compound, system, method, remark, result
bare TiN(100), "reaction Mo(CO)6 → Mo(CO)5* + CO* at a full inhibitor layer of 2,2,6,6-tetramethyl-3,5-heptanedione (enol) (bound by Hthd → C11H19O2* + ½ H2; 1.7 per nm²), 1.78 nm² cell, gas at 10 Pa", transition-state theory on rev-vdW-DF2//r2SCAN+rVV10, not checked against measurements; an unconfirmed saddle; with estimated vibrations, log10(k_rev/s⁻¹) at 250 °C 10.4
"W (110), bare", "reaction [C6H5O]* + MoCl5 → Cl* + [C6H5O]MoCl4* at a full inhibitor layer of phenol (bound by phenol → C6H5O* + ½ H2; 2.7 per nm²), 1.48 nm² surface unit cell, gas-phase pressure of 10 Pa", transition-state theory on optB88-vdW//r2SCAN+rVV10, not checked against measurements; with estimated vibrations, log10(k_rev/s⁻¹) at 400 °C 1.7; log10 γ (γ = reaction probability per collision) at 400 °C 0.0